Task: estimate the DFT (r2SCAN) result for LaB2O4Cl in P-1 (at 600 K).
Answer: lattice contribution to the thermal conductivity along a within one grain of size 100 nm 5.2 W m-1 K-1, grain-interior phonon thermal conductivity parallel to b at 100 nm grain size 1.6 W m-1 K-1 and lattice thermal conductivity κ_L of an individual 100 nm crystallite along the c axis 0.92 W m-1 K-1